| formula | system | method | remark | result |
|---|---|---|---|---|
| H/Si(110) (initially one H atop each surface Si) with 4.8 × 10¹⁴ cm⁻² of added HCl | recoil ejection of Cl from the surface, kick along the outward normal to the Cl atom, which has 1 Cl-Si bond to the surface and is outermost, 1.25 nm² cell at 0 K | r2SCAN+rVV10 on r2SCAN geometries | the same calculation in r2SCAN missed its lab check on differences between elements' cohesive energies | single-point removal energy of neutral Cl with no geometry optimization 4.58 eV |
| initially bare cubic TaN(100), then modified (N replaced by O: 5.2 per nm²) | recoil ejection of N from the surface, kick along the outward normal to the N atom, which has 4 N-Ta bonds to the surface and lies 2.38 Å below the highest atom, 0.77 nm² cell at 0 K | PBEsol on r2SCAN geometries | not checked against measurements | single-point removal energy of neutral N with no geometry optimization 9.30 eV |
| H-modified Al(111) (3.6 H nm⁻² added to the bare surface) | recoil ejection of AlH from the surface, kick along the outward normal to the group AlH as a whole, which has 6 Al-Al bonds to the surface and whose Al lies 1.61 Å below the highest atom, 0.83 nm² cell at 0 K | RPBE on r2SCAN geometries | the same calculation in r2SCAN missed its lab check on differences between elements' cohesive energies | rigid separation energy of neutral AlH from the surface (no atoms relaxed) 2.60 eV |
| initially bare TiN(100), then modified (added O: 22.4 per nm²) | recoil ejection of O from the surface, kick along the outward normal to the O atom, which has 2 O-Ti bonds to the surface and is outermost, 0.71 nm² cell at 0 K | RPBE on r2SCAN geometries | not checked against measurements | single-point removal energy of neutral O with no geometry optimization 8.25 eV |
| rearranged form of amorphous InGaZnO4 with OH, then modified (OH replaced by F: 3.4 per nm²) | recoil ejection of InF from the surface, kick along the outward normal to the group InF as a whole, which has 4 In-O and 1 In-F bonds to the surface and whose In lies 1.99 Å below the highest atom, 1.16 nm² cell at 0 K | r2SCAN | not checked against measurements; a learned potential made the glass | rigid separation energy of neutral InF from the surface (no atoms relaxed) 8.19 eV |
| rearranged form of amorphous SiO2 with OH, then modified (added HCl: 2.8 per nm²) | recoil ejection of Cl from the surface, kick along the outward normal to the Cl atom, which has no covalent bonds to the surface and lies 0.25 Å below the highest atom, 1.45 nm² cell at 0 K | r2SCAN | not checked against measurements; it's an ion on the surface but leaves neutral, so this includes moving an electron; a learned potential made the glass | single-point removal energy of neutral Cl with no geometry optimization 5.65 eV |
| F-modified Mo(110) (1.2 F nm⁻² added to the bare surface) | recoil ejection of Mo from the surface, kick along the outward normal to the Mo atom, which has 10 Mo-Mo and 1 Mo-F bonds to the surface and lies 1.48 Å below the highest atom, 0.84 nm² cell at 0 K | r2SCAN | this method missed its lab check on differences between elements' cohesive energies | single-point removal energy of neutral Mo with no geometry optimization 7.00 eV |
| Br-modified hydroxylated m-HfO2(-111) (2.3 terminal + 2.3 bridging OH/nm², 0.8 OH/nm² replaced by Br) | recoil ejection of Br from the surface, kick along the outward normal to the Br atom, which has 3 Br-Hf bonds to the surface and is outermost, 1.31 nm² cell at 0 K | r2SCAN | not checked against measurements | single-point removal energy of neutral Br with no geometry optimization 5.07 eV |
| Si0.5Ge0.5(100)-(2×1):H surface (initially one H per dimer atom) with HCl added at a coverage of 3.3 nm⁻² | recoil ejection of H from the surface, kick along the outward normal to the H atom, which has 1 H-Ge bond to the surface and lies 2.10 Å below the highest atom, 1.22 nm² cell at 0 K | HSE06 on r2SCAN geometries | not checked against measurements | single-point removal energy of neutral H with no geometry optimization 3.16 eV |
| GaAs(100)-(2×2), ending in As-S pairs | recoil ejection of S from the surface, kick along the outward normal to the S atom, which has 2 S-Ga and 1 S-As bonds to the surface and lies 0.35 Å below the highest atom, 1.28 nm² cell at 0 K | r2SCAN+rVV10 on r2SCAN geometries | not checked against measurements | single-point removal energy of neutral S with no geometry optimization 6.07 eV |
| (100) germanium substrate, originally bare with buckled dimers in a p(2×2) pattern, that has taken up 6.3 × 10¹⁴ HCl/cm² | recoil ejection of Cl from the surface, kick along the outward normal to the Cl atom, which has 1 Cl-Ge bond to the surface and is outermost, 1.28 nm² cell at 0 K | PBEsol on r2SCAN geometries | the same calculation in r2SCAN missed its lab check on differences between elements' cohesive energies | single-point removal energy of neutral Cl with no geometry optimization 4.04 eV |
| rearranged form of amorphous Al2O3 with OH, then modified (OH replaced by Br: 0.9 per nm²) | recoil ejection of Br from the surface, kick along the outward normal to the Br atom, which has 1 Br-Al bond to the surface and lies 0.55 Å below the highest atom, 1.11 nm² cell at 0 K | HSE06 on r2SCAN geometries | not checked against measurements; a learned potential made the glass | single-point removal energy of neutral Br with no geometry optimization 4.92 eV |